DFT results

| Compound | Space group | Functional | Result |
|---|---|---|---|
| ScMo2O6 | P21 | r²SCAN+U | net magnetic moment μ 0.00 μB per atom |
| Al3PdY3Si2 | P-62m, #189 | r2SCAN | enthalpy of formation -0.85 eV/atom |